Calculated properties

compound	symmetry	case	method	mean bond length at the Y site for 10-fold coordination [Å]
LaYNi2Au	Pmma	2 + 2 superlattice	r²SCAN	3.012